Calculated properties

Crystal, Case, Theory, Remark, Result
gas-phase ligand exchange between RuOF4 and Al(C2H5)3 to form RuO(C2H5)F3 and Al(C2H5)2F, -, transition-state theory with Eckart tunneling on PW6B95-D3(BJ)//ωB97X-D3(BJ) (ωB97X-V for some structures), "not checked against measurements; overstated, as the saddle lies below the reactants", "log10 of the rate constant in cm³ molecule⁻¹ s⁻¹ (100 °C, high-pressure limit) -9.6; log10 of the rate constant in cm³ molecule⁻¹ s⁻¹ (200 °C, high-pressure limit) -9.7; log10 of the rate constant in cm³ molecule⁻¹ s⁻¹ (300 °C, high-pressure limit) -10.3; log10 of the rate constant in cm³ molecule⁻¹ s⁻¹ (400 °C, high-pressure limit) -11.0"
gas-phase oxidative addition Mo(EtCp)2 + Si2H6 → Mo(EtCp)2(SiH3)2, -, transition-state theory with Eckart tunneling on PBE0-D3(BJ)//ωB97X-D3(BJ), "the same calculation in ωB97M-V missed its lab check on rates; needs a change of spin, so may be far slower; may be far slower at low pressure; a path in another spin may be far faster", "log10 of the rate constant in cm³ molecule⁻¹ s⁻¹ (100 °C, triplet path, high-pressure limit) -20.2; log10 of the rate constant in cm³ molecule⁻¹ s⁻¹ (200 °C, triplet path, high-pressure limit) -19.1; log10 of the rate constant in cm³ molecule⁻¹ s⁻¹ (300 °C, triplet path, high-pressure limit) -18.4; log10 of the rate constant in cm³ molecule⁻¹ s⁻¹ (400 °C, triplet path, high-pressure limit) -17.8"
the gas-phase protolysis Ti(CH3)Cl3 + N2H4 → Ti(NH2NH)Cl3 + CH4, -, transition-state theory with Eckart tunneling on PBE0-D3(BJ)//ωB97X-D3(BJ), the same calculation in ωB97M-V missed its lab check on rates, "log10 of the rate constant in cm³ molecule⁻¹ s⁻¹ (100 °C, high-pressure limit) -16.9; log10 of the rate constant in cm³ molecule⁻¹ s⁻¹ (200 °C, high-pressure limit) -16.5; log10 of the rate constant in cm³ molecule⁻¹ s⁻¹ (300 °C, high-pressure limit) -16.2; log10 of the rate constant in cm³ molecule⁻¹ s⁻¹ (400 °C, high-pressure limit) -16.0"
the gas-phase oxidative addition Ir(hfac)(CO)2 + N2H4 → Ir(hfac)(NH2)2(CO)2, hfac: hexafluoroacetylacetonate, transition-state theory with Eckart tunneling on r²SCAN-D4//ωB97X-D3(BJ), the same calculation in ωB97M-V missed its lab check on rates; spin-contaminated; may be far slower at low pressure, "log10 of the rate constant in cm³ molecule⁻¹ s⁻¹ (100 °C, high-pressure limit) -34.0; log10 of the rate constant in cm³ molecule⁻¹ s⁻¹ (200 °C, high-pressure limit) -29.8; log10 of the rate constant in cm³ molecule⁻¹ s⁻¹ (300 °C, high-pressure limit) -27.1; log10 of the rate constant in cm³ molecule⁻¹ s⁻¹ (400 °C, high-pressure limit) -25.2"
gas-phase silyl group transfer between CoCl2 and Si2H6 producing Co(SiH3)Cl and SiH3Cl, -, transition-state theory with Eckart tunneling on ωB97M-V//ωB97X-D3(BJ), not checked against measurements, "log10 of the rate constant in cm³ molecule⁻¹ s⁻¹ (100 °C, high-pressure limit) -25.1; log10 of the rate constant in cm³ molecule⁻¹ s⁻¹ (200 °C, high-pressure limit) -22.6; log10 of the rate constant in cm³ molecule⁻¹ s⁻¹ (300 °C, high-pressure limit) -21.0; log10 of the rate constant in cm³ molecule⁻¹ s⁻¹ (400 °C, high-pressure limit) -19.8"
gas-phase abstraction W((CH3)3CN)2(N(CH3)2)2 + H → W(CH3C(CH2)(CH3)N)((CH3)3CN)(N(CH3)2)2 + H2, -, transition-state theory with Eckart tunneling on r²SCAN-D4//ωB97X-D3(BJ), not checked against measurements, "log10 of the rate constant in cm³ molecule⁻¹ s⁻¹ (100 °C, high-pressure limit) -11.6; log10 of the rate constant in cm³ molecule⁻¹ s⁻¹ (200 °C, high-pressure limit) -11.3; log10 of the rate constant in cm³ molecule⁻¹ s⁻¹ (300 °C, high-pressure limit) -11.0; log10 of the rate constant in cm³ molecule⁻¹ s⁻¹ (400 °C, high-pressure limit) -10.8"
gas-phase protolysis Ru(CH3)Cp(CO)2 + CH3OH → Ru(CH3O)Cp(CO)2 + CH4, -, transition-state theory with Eckart tunneling on r²SCAN-D4//ωB97X-D3(BJ), the same calculation in ωB97M-V missed its lab check on rates, "log10 of the rate constant in cm³ molecule⁻¹ s⁻¹ (100 °C, high-pressure limit) -34.6; log10 of the rate constant in cm³ molecule⁻¹ s⁻¹ (200 °C, high-pressure limit) -30.5; log10 of the rate constant in cm³ molecule⁻¹ s⁻¹ (300 °C, high-pressure limit) -27.8; log10 of the rate constant in cm³ molecule⁻¹ s⁻¹ (400 °C, high-pressure limit) -25.8"
protolytic elimination of HCl from MoCl4 + CH3CH2OH to form Mo(CH3CH2O)Cl3 in the gas phase, -, transition-state theory with Eckart tunneling on PBE0-D3(BJ)//ωB97X-D3(BJ), "the same calculation in ωB97M-V missed its lab check on rates; overstated, as the saddle lies below the reactants", "log10 of the rate constant in cm³ molecule⁻¹ s⁻¹ (100 °C, high-pressure limit) -13.4; log10 of the rate constant in cm³ molecule⁻¹ s⁻¹ (200 °C, high-pressure limit) -13.6; log10 of the rate constant in cm³ molecule⁻¹ s⁻¹ (300 °C, high-pressure limit) -13.6; log10 of the rate constant in cm³ molecule⁻¹ s⁻¹ (400 °C, high-pressure limit) -13.7"
the gas-phase protolysis Sn(CH3O)Cl3 + CH3OH → Sn(CH3O)2Cl2 + HCl, -, transition-state theory with Eckart tunneling on r²SCAN-D4//ωB97X-D3(BJ), the same calculation in ωB97M-V missed its lab check on rates, "log10 of the rate constant in cm³ molecule⁻¹ s⁻¹ (100 °C, high-pressure limit) -19.0; log10 of the rate constant in cm³ molecule⁻¹ s⁻¹ (200 °C, high-pressure limit) -18.0; log10 of the rate constant in cm³ molecule⁻¹ s⁻¹ (300 °C, high-pressure limit) -17.4; log10 of the rate constant in cm³ molecule⁻¹ s⁻¹ (400 °C, high-pressure limit) -17.0"
gas-phase protolysis Si(CH3)(N(CH3)2)(NH2)2 + NH3 → Si(N(CH3)2)(NH2)3 + CH4, -, transition-state theory with Eckart tunneling on ωB97M-V//ωB97X-D3(BJ), this method missed its lab check on rates, "log10 of the rate constant in cm³ molecule⁻¹ s⁻¹ (100 °C, high-pressure limit) -39.9; log10 of the rate constant in cm³ molecule⁻¹ s⁻¹ (200 °C, high-pressure limit) -34.5; log10 of the rate constant in cm³ molecule⁻¹ s⁻¹ (300 °C, high-pressure limit) -30.9; log10 of the rate constant in cm³ molecule⁻¹ s⁻¹ (400 °C, high-pressure limit) -28.4"
protolytic elimination of HCl from VOCl3 + H2O2 to form VO(OOH)Cl2 in the gas phase, -, transition-state theory with Eckart tunneling on PBE0-D3(BJ)//ωB97X-D3(BJ), the same calculation in ωB97M-V missed its lab check on rates, "log10 of the rate constant in cm³ molecule⁻¹ s⁻¹ (100 °C, high-pressure limit) -20.7; log10 of the rate constant in cm³ molecule⁻¹ s⁻¹ (200 °C, high-pressure limit) -19.4; log10 of the rate constant in cm³ molecule⁻¹ s⁻¹ (300 °C, high-pressure limit) -18.5; log10 of the rate constant in cm³ molecule⁻¹ s⁻¹ (400 °C, high-pressure limit) -17.8"
the gas-phase ligand exchange Si(OCH3)4 + Zn(C2H5)2 → Si(CH2CH3)(OCH3)3 + Zn(C2H5)(CH3O), -, transition-state theory with Eckart tunneling on ωB97M-V//ωB97X-D3(BJ), not checked against measurements, "log10 of the rate constant in cm³ molecule⁻¹ s⁻¹ (100 °C, high-pressure limit) -27.8; log10 of the rate constant in cm³ molecule⁻¹ s⁻¹ (200 °C, high-pressure limit) -25.5; log10 of the rate constant in cm³ molecule⁻¹ s⁻¹ (300 °C, high-pressure limit) -23.9; log10 of the rate constant in cm³ molecule⁻¹ s⁻¹ (400 °C, high-pressure limit) -22.7"
protolytic elimination of HCl from BCl3 + HBr to form BBrCl2 in the gas phase, -, transition-state theory with Eckart tunneling on r²SCAN-D4//ωB97X-D3(BJ), the same calculation in ωB97M-V missed its lab check on rates, "log10 of the rate constant in cm³ molecule⁻¹ s⁻¹ (100 °C, high-pressure limit) -23.9; log10 of the rate constant in cm³ molecule⁻¹ s⁻¹ (200 °C, high-pressure limit) -21.5; log10 of the rate constant in cm³ molecule⁻¹ s⁻¹ (300 °C, high-pressure limit) -19.9; log10 of the rate constant in cm³ molecule⁻¹ s⁻¹ (400 °C, high-pressure limit) -18.8"
the gas-phase protolysis IrClF5 + HCl → IrCl2F4 + HF, -, transition-state theory with Eckart tunneling on CCSD(T)//ωB97X-D3(BJ), "the same calculation in ωB97M-V missed its lab check on rates; one step's saddle wasn't found in DFT; strong spin-orbit coupling is left out; its basis overbinds saddles with such heavy atoms, so the barrier is probably too low", "log10 of the rate constant in cm³ molecule⁻¹ s⁻¹ (100 °C, high-pressure limit) -21.3; log10 of the rate constant in cm³ molecule⁻¹ s⁻¹ (200 °C, high-pressure limit) -19.3; log10 of the rate constant in cm³ molecule⁻¹ s⁻¹ (300 °C, high-pressure limit) -18.0; log10 of the rate constant in cm³ molecule⁻¹ s⁻¹ (400 °C, high-pressure limit) -17.1"
protolytic elimination of HI from Hf(OH)2I2 + H2O to form Hf(OH)3I in the gas phase, -, transition-state theory with Eckart tunneling on PW6B95-D3(BJ)//ωB97X-D3(BJ), the same calculation in ωB97M-V missed its lab check on rates, "log10 of the rate constant in cm³ molecule⁻¹ s⁻¹ (100 °C, high-pressure limit) -17.1; log10 of the rate constant in cm³ molecule⁻¹ s⁻¹ (200 °C, high-pressure limit) -16.2; log10 of the rate constant in cm³ molecule⁻¹ s⁻¹ (300 °C, high-pressure limit) -15.7; log10 of the rate constant in cm³ molecule⁻¹ s⁻¹ (400 °C, high-pressure limit) -15.2"
SiH2(CH3)(N(CH3)2)(g) + H2(g) → SiH3N(CH3)2(g) + CH4(g), -, transition-state theory with Eckart tunneling on PBE0-D3(BJ)//ωB97X-D3(BJ), the same calculation in ωB97M-V missed its lab check on rates, "log10 of the rate constant in cm³ molecule⁻¹ s⁻¹ (100 °C, high-pressure limit) -47.1; log10 of the rate constant in cm³ molecule⁻¹ s⁻¹ (200 °C, high-pressure limit) -40.0; log10 of the rate constant in cm³ molecule⁻¹ s⁻¹ (300 °C, high-pressure limit) -35.2; log10 of the rate constant in cm³ molecule⁻¹ s⁻¹ (400 °C, high-pressure limit) -31.8"
gas-phase reaction MoO2(acac)2 + SiH(NH2)3 → MoH(O)(OSi(NH2)3)(acac)2, second reactant: a molecular model of a hydride on nitride; surface modeled: silicon nitride; acac: acetylacetonate, transition-state theory with Eckart tunneling on r²SCAN-D4//ωB97X-D3(BJ), not checked against measurements, "log10 of the rate constant in cm³ molecule⁻¹ s⁻¹ (100 °C, high-pressure limit) -25.9; log10 of the rate constant in cm³ molecule⁻¹ s⁻¹ (200 °C, high-pressure limit) -24.0; log10 of the rate constant in cm³ molecule⁻¹ s⁻¹ (300 °C, high-pressure limit) -22.7; log10 of the rate constant in cm³ molecule⁻¹ s⁻¹ (400 °C, high-pressure limit) -21.8"
the gas-phase protolysis SiH2I2 + PH3 → PH2SiHI2 + H2, -, transition-state theory with Eckart tunneling on PBE0-D3(BJ)//ωB97X-D3(BJ), the same calculation in ωB97M-V missed its lab check on rates, "log10 of the rate constant in cm³ molecule⁻¹ s⁻¹ (100 °C, high-pressure limit) -39.8; log10 of the rate constant in cm³ molecule⁻¹ s⁻¹ (200 °C, high-pressure limit) -34.6; log10 of the rate constant in cm³ molecule⁻¹ s⁻¹ (300 °C, high-pressure limit) -30.9; log10 of the rate constant in cm³ molecule⁻¹ s⁻¹ (400 °C, high-pressure limit) -28.3"
gas-phase abstraction Ru(MeCp)2 + H → Ru(cyclo[C(CH2)CHCHCHCH])(MeCp) + H2, -, transition-state theory with Eckart tunneling on PBE0-D3(BJ)//ωB97X-D3(BJ), not checked against measurements, "log10 of the rate constant in cm³ molecule⁻¹ s⁻¹ (100 °C, high-pressure limit) -12.7; log10 of the rate constant in cm³ molecule⁻¹ s⁻¹ (200 °C, high-pressure limit) -12.2; log10 of the rate constant in cm³ molecule⁻¹ s⁻¹ (300 °C, high-pressure limit) -11.8; log10 of the rate constant in cm³ molecule⁻¹ s⁻¹ (400 °C, high-pressure limit) -11.5"
gas-phase oxidative addition TaHCp2 + NH3 → TaH2(NH2)Cp2, -, transition-state theory with Eckart tunneling on ωB97M-V//ωB97X-D3(BJ), "this method missed its lab check on rates; needs a change of spin, so may be far slower; another path, which needs no crossing of spins, may set the rate; may be far slower at low pressure; strong spin-orbit coupling is left out", "log10 of the rate constant in cm³ molecule⁻¹ s⁻¹ (100 °C, singlet path, high-pressure limit) -19.0; log10 of the rate constant in cm³ molecule⁻¹ s⁻¹ (200 °C, singlet path, high-pressure limit) -18.0; log10 of the rate constant in cm³ molecule⁻¹ s⁻¹ (300 °C, singlet path, high-pressure limit) -17.2; log10 of the rate constant in cm³ molecule⁻¹ s⁻¹ (400 °C, singlet path, high-pressure limit) -16.6"
gas-phase protolysis MoCp2Cl2 + HCl → MoCpCl3 + CpH, -, transition-state theory with Eckart tunneling on PBE0-D3(BJ)//ωB97X-D3(BJ), "the same calculation in ωB97M-V missed its lab check on rates; part of the path wasn't followed, so the barrier may be higher; needs a change of spin, so may be far slower; another path, which needs no crossing of spins, may set the rate", "log10 of the rate constant in cm³ molecule⁻¹ s⁻¹ (100 °C, triplet path, high-pressure limit) -27.8; log10 of the rate constant in cm³ molecule⁻¹ s⁻¹ (200 °C, triplet path, high-pressure limit) -24.7; log10 of the rate constant in cm³ molecule⁻¹ s⁻¹ (300 °C, triplet path, high-pressure limit) -22.6; log10 of the rate constant in cm³ molecule⁻¹ s⁻¹ (400 °C, triplet path, high-pressure limit) -21.1"
gas-phase abstraction Ir(acac)(CO)2 + O → Ir(CH3C(O)CHC(CH2)O)(CO)2 + OH, acac: acetylacetonate, transition-state theory with Eckart tunneling on PBE0-D3(BJ)//ωB97X-D3(BJ), not checked against measurements, "log10 of the rate constant in cm³ molecule⁻¹ s⁻¹ (100 °C, high-pressure limit) -12.5; log10 of the rate constant in cm³ molecule⁻¹ s⁻¹ (200 °C, high-pressure limit) -12.4; log10 of the rate constant in cm³ molecule⁻¹ s⁻¹ (300 °C, high-pressure limit) -12.3; log10 of the rate constant in cm³ molecule⁻¹ s⁻¹ (400 °C, high-pressure limit) -12.2"
gas-phase abstraction Ni(EtCp)2 + CH3 → Ni(cyclo[C(CHCH3)CHCHCHCH])(EtCp) + CH4, -, transition-state theory with Eckart tunneling on ωB97M-V//ωB97X-D3(BJ), "not checked against measurements; spin-contaminated; part of the path wasn't followed, so the barrier may be higher", "log10 of the rate constant in cm³ molecule⁻¹ s⁻¹ (100 °C, high-pressure limit) -17.3; log10 of the rate constant in cm³ molecule⁻¹ s⁻¹ (200 °C, high-pressure limit) -16.6; log10 of the rate constant in cm³ molecule⁻¹ s⁻¹ (300 °C, high-pressure limit) -16.1; log10 of the rate constant in cm³ molecule⁻¹ s⁻¹ (400 °C, high-pressure limit) -15.6"
the gas-phase oxidative addition WCp2 + HBr → WHCp2Br, -, transition-state theory with Eckart tunneling on PBE0-D3(BJ)//ωB97X-D3(BJ), "the same calculation in ωB97M-V missed its lab check on rates; needs a change of spin, so may be far slower; may be far slower at low pressure; a path in another spin may be far faster; strong spin-orbit coupling is left out", "log10 of the rate constant in cm³ molecule⁻¹ s⁻¹ (100 °C, singlet path, high-pressure limit) -16.3; log10 of the rate constant in cm³ molecule⁻¹ s⁻¹ (200 °C, singlet path, high-pressure limit) -15.7; log10 of the rate constant in cm³ molecule⁻¹ s⁻¹ (300 °C, singlet path, high-pressure limit) -15.3; log10 of the rate constant in cm³ molecule⁻¹ s⁻¹ (400 °C, singlet path, high-pressure limit) -14.9"
(EtCp)Rh(CO)2 + HBr gas-phase protolysis to RhBr(CO)2 + EtCpH, EtCpH: 1-ethylcyclopentadiene, transition-state theory with Eckart tunneling on PW6B95-D3(BJ)//ωB97X-D3(BJ), the same calculation in ωB97M-V missed its lab check on rates, "log10 of the rate constant in cm³ molecule⁻¹ s⁻¹ (100 °C, high-pressure limit) -24.6; log10 of the rate constant in cm³ molecule⁻¹ s⁻¹ (200 °C, high-pressure limit) -22.3; log10 of the rate constant in cm³ molecule⁻¹ s⁻¹ (300 °C, high-pressure limit) -20.8; log10 of the rate constant in cm³ molecule⁻¹ s⁻¹ (400 °C, high-pressure limit) -19.7"
gas-phase ligand exchange Ru(Me-amd)2(CO)2 + SiH(CH3)3 → RuH(Me-amd)(CO)2 + Si(CH3)3(N(C(CH3)(NCH3))(CH3)), "Me-amd: N,N'-dimethylacetamidinate", transition-state theory with Eckart tunneling on PW6B95-D3(BJ)//ωB97X-D3(BJ), "not checked against measurements; part of the path wasn't followed, so the barrier may be higher", "log10 of the rate constant in cm³ molecule⁻¹ s⁻¹ (100 °C, high-pressure limit) -30.7; log10 of the rate constant in cm³ molecule⁻¹ s⁻¹ (200 °C, high-pressure limit) -27.9; log10 of the rate constant in cm³ molecule⁻¹ s⁻¹ (300 °C, high-pressure limit) -26.0; log10 of the rate constant in cm³ molecule⁻¹ s⁻¹ (400 °C, high-pressure limit) -24.6"
protolytic elimination of HBr from SiBr4 + CH3CH2OH to form SiBr3OCH2CH3 in the gas phase, -, transition-state theory with Eckart tunneling on PW6B95-D3(BJ)//ωB97X-D3(BJ), "the same calculation in ωB97M-V missed its lab check on rates; part of the path wasn't followed, so the barrier may be higher", "log10 of the rate constant in cm³ molecule⁻¹ s⁻¹ (100 °C, high-pressure limit) -22.5; log10 of the rate constant in cm³ molecule⁻¹ s⁻¹ (200 °C, high-pressure limit) -20.9; log10 of the rate constant in cm³ molecule⁻¹ s⁻¹ (300 °C, high-pressure limit) -19.8; log10 of the rate constant in cm³ molecule⁻¹ s⁻¹ (400 °C, high-pressure limit) -19.0"
gas-phase silyl group transfer between IrCl(CO)3 and Si2Cl6 producing Ir(SiCl3)(CO)3 and SiCl4, -, transition-state theory with Eckart tunneling on r²SCAN-D4//ωB97X-D3(BJ), not checked against measurements, "log10 of the rate constant in cm³ molecule⁻¹ s⁻¹ (100 °C, high-pressure limit) -30.9; log10 of the rate constant in cm³ molecule⁻¹ s⁻¹ (200 °C, high-pressure limit) -27.8; log10 of the rate constant in cm³ molecule⁻¹ s⁻¹ (300 °C, high-pressure limit) -25.7; log10 of the rate constant in cm³ molecule⁻¹ s⁻¹ (400 °C, high-pressure limit) -24.2"
Ru(cymene)(chd) + CH3 → Ru(cyclo[C(CH(CH2)(CH3))CHCHC(CH3)CHCH])(chd) + CH4 in the gas phase, "chd: 1,3-cyclohexadiene, cymene: p-cymene", transition-state theory with Eckart tunneling on PBE0-D3(BJ)//ωB97X-D3(BJ), not checked against measurements, "log10 of the rate constant in cm³ molecule⁻¹ s⁻¹ (100 °C, high-pressure limit) -17.8; log10 of the rate constant in cm³ molecule⁻¹ s⁻¹ (200 °C, high-pressure limit) -17.0; log10 of the rate constant in cm³ molecule⁻¹ s⁻¹ (300 °C, high-pressure limit) -16.4; log10 of the rate constant in cm³ molecule⁻¹ s⁻¹ (400 °C, high-pressure limit) -15.9"
gas-phase ligand exchange between Ta(CH3)3Cl2 and Ga(CH3)3 to form Ta(CH3)4Cl and Ga(CH3)2Cl, -, transition-state theory with Eckart tunneling on ωB97M-V//ωB97X-D3(BJ), not checked against measurements; a lower saddle may exist, "log10 of the rate constant in cm³ molecule⁻¹ s⁻¹ (100 °C, high-pressure limit) -17.2; log10 of the rate constant in cm³ molecule⁻¹ s⁻¹ (200 °C, high-pressure limit) -16.8; log10 of the rate constant in cm³ molecule⁻¹ s⁻¹ (300 °C, high-pressure limit) -16.5; log10 of the rate constant in cm³ molecule⁻¹ s⁻¹ (400 °C, high-pressure limit) -16.2"
the gas-phase silylation Rh(acac)(cod) + SiHCl3 → Rh(SiCl3)(cod) + Hacac, "Hacac: acetylacetone (enol), acac: acetylacetonate, cod: 1,5-cyclooctadiene", transition-state theory with Eckart tunneling on ωB97M-V//ωB97X-D3(BJ), not checked against measurements, "log10 of the rate constant in cm³ molecule⁻¹ s⁻¹ (100 °C, high-pressure limit) -24.2; log10 of the rate constant in cm³ molecule⁻¹ s⁻¹ (200 °C, high-pressure limit) -22.2; log10 of the rate constant in cm³ molecule⁻¹ s⁻¹ (300 °C, high-pressure limit) -20.9; log10 of the rate constant in cm³ molecule⁻¹ s⁻¹ (400 °C, high-pressure limit) -20.0"
bimolecular gas-phase abstraction step SiCl3 + SnCl4 → SiCl4 + SnCl3, -, transition-state theory with Eckart tunneling on r²SCAN-D4//ωB97X-D3(BJ), -, "log10 of the rate constant in cm³ molecule⁻¹ s⁻¹ (100 °C, high-pressure limit) -12.4; log10 of the rate constant in cm³ molecule⁻¹ s⁻¹ (200 °C, high-pressure limit) -12.7; log10 of the rate constant in cm³ molecule⁻¹ s⁻¹ (300 °C, high-pressure limit) -12.9; log10 of the rate constant in cm³ molecule⁻¹ s⁻¹ (400 °C, high-pressure limit) -13.0"